crystal & symmetry & system & functional & remark & result \\
\hline
hexagonal O6 Te1 W1 & P6/mmm & (11-20) biaxial strain, ε = +2.4% & PBEsol & - & E(ε) − E(0) 20.76 meV atom⁻¹; avg. in-plane stress (+ = tension) 9.415 GPa \\
Sr5CaCd4 & P4/mmm & +1% biaxial strain in the (001) plane & SevenNet-0 (machine-learned potential) & - & E(ε) − E(0) 0.676 meV atom⁻¹; avg. in-plane stress (+ = tension) 0.297 GPa \\
orthorhombic Mn3 Sn2 & Pnma & (001) biaxial strain, ε = -2.25% & HSE06 & doubtful & E(ε) − E(0) 7.734 meV atom⁻¹; avg. in-plane stress (+ = tension) -2.774 GPa \\
tetragonal Au4 Ti1 & I4/m & (001) biaxial strain, ε = +1% & PET-MAD-S 1.6 (machine-learned potential) & - & E(ε) − E(0) 0.938 meV atom⁻¹; avg. in-plane stress (+ = tension) 0.899 GPa \\
cubic Laves phase YCo2 & Fd-3m & +1.6% biaxial (111) strain at constant perpendicular cell length & MACE-MPA-0 (machine-learned potential) & - & E(ε) − E(0) 5.890 meV atom⁻¹; avg. in-plane stress (+ = tension) 3.715 GPa \\
orthorhombic Al2 As3 In2 N1 & Pmm2 & uniaxial strain ∥ [001]: +2% & GFN1-xTB (tight binding) & doubtful: it relaxed to a cell whose proportions differ from the given one's by over 8% & E(ε) − E(0) 0.402 meV atom⁻¹; uniaxial stress σ (positive in tension) 0.313 GPa \\
Hg2Cd3Se4Te & Imm2 & -1% biaxial strain in the (100) plane & Stillinger-Weber (force field) & - & E(ε) − E(0) 1.600 meV atom⁻¹; avg. in-plane stress (+ = tension) -0.889 GPa \\
rhombohedral zinc oxide & R3m & (10-10) biaxial strain, ε = -2% & Tersoff (force field) & - & E(ε) − E(0) 4.921 meV atom⁻¹; avg. in-plane stress (+ = tension) -3.002 GPa \\
copper molybdate-III & - & (001) biaxial strain, ε = -1% & MACE-MPA-0 (machine-learned potential) & - & E(ε) − E(0) 1.102 meV atom⁻¹; avg. in-plane stress (+ = tension) -1.519 GPa \\
InN & F-43m & +2.25% shear strain between [110] and [001] & r2SCAN+D3(BJ) & - & E(ε) − E(0) 2.025 meV atom⁻¹; shear stress τ 1.881 GPa \\
Mo2 S6 W1 & - & free-standing 2D crystal, +1.5% equibiaxial in-plane strain & Stillinger-Weber (force field) & - & E(ε) − E(0) 5.183 meV atom⁻¹; average in-plane stress (tensile positive) 1.928 N/m \\
monoclinic Al2 As1 Ga1 In3 N5 & Cm & ε = -1.5% along [010], all other strain components zero & MACE-MPA-0 (machine-learned potential) & - & E(ε) − E(0) 1.729 meV atom⁻¹; uniaxial stress σ (positive in tension) -2.506 GPa \\
L12 PdCu3 & Pm-3m & ε = +1.5% along [110], all other strain components zero & r2SCAN & - & E(ε) − E(0) 1.865 meV atom⁻¹; uniaxial stress σ (positive in tension) 3.537 GPa \\
CaCoNi2Ga4 & R-3m & -0.75% biaxial strain in the (10-10) plane & r2SCAN & - & E(ε) − E(0) 0.985 meV atom⁻¹; avg. in-plane stress (+ = tension) -1.047 GPa \\
URe2 & P63/mmc & +1% uniaxial strain along [0001] & MACE-MPA-0 (machine-learned potential) & - & E(ε) − E(0) 1.160 meV atom⁻¹; uniaxial stress σ (positive in tension) 2.067 GPa \\
orthorhombic Al3 Ga1 Mn1 & Imma & +1.5% biaxial (001) strain at constant perpendicular cell length & PET-OMat-S (machine-learned potential) & - & E(ε) − E(0) 4.699 meV atom⁻¹; avg. in-plane stress (+ = tension) 3.116 GPa \\
trigonal Ag2 As2 Ba1 Ca1 & P-3m1 & uniaxial strain ∥ [11-20]: +0.75% & BEEF-vdW & - & E(ε) − E(0) 0.331 meV atom⁻¹; uniaxial stress σ (positive in tension) 0.569 GPa \\
tetragonal Ag1 Pt4 Sb3 Sr2 & P-4m2 & ε = -4.5% along [001], all other strain components zero & OFR2 & - & E(ε) − E(0) 23.45 meV atom⁻¹; uniaxial stress σ (positive in tension) -7.739 GPa \\
monoclinic copper germanium sulfide & - & (100) biaxial strain, ε = -1% & PBEsol & - & E(ε) − E(0) 2.071 meV atom⁻¹; avg. in-plane stress (+ = tension) -1.715 GPa \\
Sc2Cu2Ga & P4/mbm & +1.2% uniaxial strain along [110] & PET-OMat-S (machine-learned potential) & - & E(ε) − E(0) 0.684 meV atom⁻¹; uniaxial stress σ (positive in tension) 1.105 GPa \\
orthorhombic Cd1 O4 Sn1 Zn1 & Pmma & uniaxial strain ∥ [001]: -1% & MACE-MPA-0 (machine-learned potential) & - & E(ε) − E(0) 0.421 meV atom⁻¹; uniaxial stress σ (positive in tension) -1.010 GPa \\
Pt4NiCu5 & P4/mmm & +2% biaxial strain in the (001) plane & PET-OMat-S (machine-learned potential) & - & E(ε) − E(0) 2.583 meV atom⁻¹; avg. in-plane stress (+ = tension) 1.242 GPa \\
cubic F6 Pt1 Sr1 & Fm-3m & (001) biaxial strain, ε = +1.5% & r2SCAN & - & E(ε) − E(0) 3.011 meV atom⁻¹; avg. in-plane stress (+ = tension) 1.959 GPa \\
monoclinic H2 La1 O4 Yb1 & Pm & (100) biaxial strain, ε = -0.8% & r2SCAN+rVV10 & 4f levels left out & E(ε) − E(0) 0.973 meV atom⁻¹; avg. in-plane stress (+ = tension) -1.506 GPa \\
rhombohedral Hg4 Se3 Te1 & R3m & (0001) biaxial strain, ε = +2% & PBEsol & - & E(ε) − E(0) 6.011 meV atom⁻¹; avg. in-plane stress (+ = tension) 1.582 GPa \\
Ni3GeSi2 & Pmm2 & +2.25% shear strain between [001] and [100] & PET-OMat-S (machine-learned potential) & doubtful & E(ε) − E(0) 1.791 meV atom⁻¹; shear stress τ 2.121 GPa \\
orthorhombic indium(I) bromide & Cmcm & (010) biaxial strain, ε = -1.5% & AM05 & - & E(ε) − E(0) 1.720 meV atom⁻¹; avg. in-plane stress (+ = tension) -0.576 GPa \\
orthorhombic As3 Ga2 In3 P2 & Imm2 & (010) biaxial strain, ε = -3.6% & r2SCAN & - & E(ε) − E(0) 29.25 meV atom⁻¹; avg. in-plane stress (+ = tension) -5.268 GPa \\
rhombohedral Hg2 S3 Te1 Zn2 & R3m & +1% biaxial (11-20) strain at constant perpendicular cell length & PET-MAD-S 1.6 (machine-learned potential) & - & E(ε) − E(0) 2.086 meV atom⁻¹; avg. in-plane stress (+ = tension) 1.314 GPa \\
σ-Ta2Al & P42/mnm & +3.6% biaxial (110) strain at constant perpendicular cell length & PET-OMAD-S (machine-learned potential) & - & E(ε) − E(0) 50.05 meV atom⁻¹; avg. in-plane stress (+ = tension) 12.31 GPa \\
monoclinic barium bismuthate & C2/m & +1.8% shear, axes [010] and [100] & PET-OMAD-S (machine-learned potential) & - & E(ε) − E(0) 0.576 meV atom⁻¹; shear stress τ 0.628 GPa \\
anatase titanium dioxide & - & (001) biaxial strain, ε = -3% & WC & - & E(ε) − E(0) 17.86 meV atom⁻¹; avg. in-plane stress (+ = tension) -8.021 GPa \\